Sn2Al3RuY3 (space group P-62m, no. 189)
functional: r2SCAN
remark: doubtful
300 K lattice-scattering resistivity in the basal plane: 103.2 μΩ-cm
phonon-limited electrical resistivity ρc at 300 K: 100.3 μΩ-cm
λ: 0.224
electronic mean free path ℓ at 300 K: 7.106 nm

TiCuAl2 (space group R3m)
functional: r2SCAN
300 K lattice-scattering resistivity in the basal plane: 15.36 μΩ-cm
phonon-limited electrical resistivity ρc at 300 K: 87.95 μΩ-cm
λ: 0.281
electronic mean free path ℓ at 300 K: 9.281 nm

B11 AuTi
functional: PBEsol
300 K lattice-scattering resistivity in the basal plane: 12.46 μΩ-cm
phonon-limited electrical resistivity ρc at 300 K: 29.75 μΩ-cm
λ: 0.229
electronic mean free path ℓ at 300 K: 9.147 nm

TiHfB4 (space group P6/mmm, no. 191), superlattice with 2/2 periodicity
functional: r2SCAN
300 K lattice-scattering resistivity in the basal plane: 5.874 μΩ-cm
phonon-limited electrical resistivity ρc at 300 K: 8.181 μΩ-cm
λ: 0.137
electronic mean free path ℓ at 300 K: 37.39 nm

TaZrSi (space group P4/nmm, no. 129)
functional: r2SCAN
300 K lattice-scattering resistivity in the basal plane: 11.32 μΩ-cm
phonon-limited electrical resistivity ρc at 300 K: 37.20 μΩ-cm
λ: 0.233
electronic mean free path ℓ at 300 K: 12.07 nm

Zn2RhCa (space group R3m, no. 160), keeping the CaAgZn2 lattice
functional: PBEsol
300 K lattice-scattering resistivity in the basal plane: 17.13 μΩ-cm
phonon-limited electrical resistivity ρc at 300 K: 46.97 μΩ-cm
λ: 0.452
electronic mean free path ℓ at 300 K: 6.657 nm

Ag2IrNiCu2Al2 (space group P-4m2)
functional: r2SCAN
300 K lattice-scattering resistivity in the basal plane: 10.84 μΩ-cm
phonon-limited electrical resistivity ρc at 300 K: 6.652 μΩ-cm
λ: 0.238
electronic mean free path ℓ at 300 K: 13.99 nm

Al2NiPt (space group P4/mmm, no. 123)
functional: PBEsol
300 K lattice-scattering resistivity in the basal plane: 11.78 μΩ-cm
phonon-limited electrical resistivity ρc at 300 K: 14.37 μΩ-cm
λ: 0.676
electronic mean free path ℓ at 300 K: 11.28 nm

Hf4C2AsTe (space group P-6m2, no. 187)
functional: r2SCAN
300 K lattice-scattering resistivity in the basal plane: 23.91 μΩ-cm
phonon-limited electrical resistivity ρc at 300 K: 90.68 μΩ-cm
λ: 0.385
electronic mean free path ℓ at 300 K: 7.300 nm

hcp zirconium
functional: r2SCAN
300 K lattice-scattering resistivity in the basal plane: 44.53 μΩ-cm
phonon-limited electrical resistivity ρc at 300 K: 37.79 μΩ-cm
λ: 0.533
electronic mean free path ℓ at 300 K: 3.893 nm
measured: resistivity = 40 μΩ cm (α hcp), resistivity = 41 μΩ cm (293 K, soft), electron–phonon coupling constant = 0.41 (empirical value)

Nb4TaCN4 (space group P3m1, no. 156)
functional: r2SCAN
300 K lattice-scattering resistivity in the basal plane: 17.35 μΩ-cm
phonon-limited electrical resistivity ρc at 300 K: 93.57 μΩ-cm
λ: 0.232
electronic mean free path ℓ at 300 K: 9.137 nm

VMoN2 (space group P-6, no. 174)
functional: r2SCAN
300 K lattice-scattering resistivity in the basal plane: 16.23 μΩ-cm
phonon-limited electrical resistivity ρc at 300 K: 12.83 μΩ-cm
λ: 0.433
electronic mean free path ℓ at 300 K: 6.348 nm

AuIr2Ti (space group P4/mmm, no. 123), keeping the TiIr2Cu lattice
functional: r2SCAN
300 K lattice-scattering resistivity in the basal plane: 12.30 μΩ-cm
phonon-limited electrical resistivity ρc at 300 K: 15.31 μΩ-cm
λ: 0.273
electronic mean free path ℓ at 300 K: 8.750 nm

Zr3Zn (space group I4/mmm)
functional: r2SCAN
300 K lattice-scattering resistivity in the basal plane: 42.18 μΩ-cm
phonon-limited electrical resistivity ρc at 300 K: 48.77 μΩ-cm
λ: 0.394
electronic mean free path ℓ at 300 K: 5.142 nm

SbGeSi6 (space group R3)
functional: r2SCAN
300 K lattice-scattering resistivity in the basal plane: 69.13 μΩ-cm
phonon-limited electrical resistivity ρc at 300 K: 67.81 μΩ-cm
λ: 0.750
electronic mean free path ℓ at 300 K: 3.882 nm

Mo2WTiSi8 (space group P4/mmm, no. 123)
functional: r2SCAN
300 K lattice-scattering resistivity in the basal plane: 15.61 μΩ-cm
phonon-limited electrical resistivity ρc at 300 K: 165.6 μΩ-cm
λ: 0.305
electronic mean free path ℓ at 300 K: 17.77 nm

Nb6CN2 (space group P-31m, no. 162)
functional: r2SCAN
300 K lattice-scattering resistivity in the basal plane: 28.30 μΩ-cm
phonon-limited electrical resistivity ρc at 300 K: 22.74 μΩ-cm
λ: 0.346
electronic mean free path ℓ at 300 K: 7.060 nm

CuTiP2 (space group P4/nmm), on the lattice of CuZrP2
functional: r2SCAN
300 K lattice-scattering resistivity in the basal plane: 35.31 μΩ-cm
phonon-limited electrical resistivity ρc at 300 K: 102.7 μΩ-cm
λ: 0.504
electronic mean free path ℓ at 300 K: 3.817 nm

InMg2 (space group I4/mmm, no. 139)
functional: r2SCAN
300 K lattice-scattering resistivity in the basal plane: 4.966 μΩ-cm
phonon-limited electrical resistivity ρc at 300 K: 5.909 μΩ-cm
λ: 0.392
electronic mean free path ℓ at 300 K: 17.72 nm

V3N2 (space group R-3c, no. 167), keeping the Nb3N2 lattice
functional: PBEsol
remark: doubtful
300 K lattice-scattering resistivity in the basal plane: 174.0 μΩ-cm
phonon-limited electrical resistivity ρc at 300 K: 153.3 μΩ-cm
λ: 0.980
electronic mean free path ℓ at 300 K: 0.957 nm

Ag (metallic silver) (space group Fm-3m, no. 225), uniaxially strained by +1.6% along [111]
functional: r2SCAN
300 K lattice-scattering resistivity in the basal plane: 1.813 μΩ-cm
phonon-limited electrical resistivity ρc at 300 K: 1.900 μΩ-cm
λ: 0.146
electronic mean free path ℓ at 300 K: 47.90 nm
measured: unstrained Ag (Fm-3m): resistivity = 1.6 μΩ cm (bulk), electron–phonon coupling constant = 0.1 (point-contact (transport-like) lambda, free-electron model, point-contact spectroscopy); unstrained Ag (fcc, Fm-3m): resistivity = 1.6 μΩ cm (293 K)

rock-salt ZrN (space group Fm-3m), -3% biaxial strain in the (111) plane
functional: r2SCAN
300 K lattice-scattering resistivity in the basal plane: 12.96 μΩ-cm
phonon-limited electrical resistivity ρc at 300 K: 13.83 μΩ-cm
λ: 0.775
electronic mean free path ℓ at 300 K: 5.533 nm
measured: unstrained ZrN (Fm-3m): electron–phonon coupling constant = 0.67; unstrained ZrN (NaCl type, Fm-3m): resistivity = 13.6 μΩ cm (298 K); unstrained ZrN (fcc, Fm-3m): resistivity = 21 μΩ cm

Ga2CuLaAg (space group I-4m2, no. 119), keeping the MgLaCuGa2 lattice
functional: PBEsol
300 K lattice-scattering resistivity in the basal plane: 38.13 μΩ-cm
phonon-limited electrical resistivity ρc at 300 K: 32.02 μΩ-cm
λ: 0.657
electronic mean free path ℓ at 300 K: 4.006 nm

AlAuNb (space group I4mm, no. 107)
functional: r2SCAN
300 K lattice-scattering resistivity in the basal plane: 31.42 μΩ-cm
phonon-limited electrical resistivity ρc at 300 K: 78.69 μΩ-cm
λ: 0.722
electronic mean free path ℓ at 300 K: 4.610 nm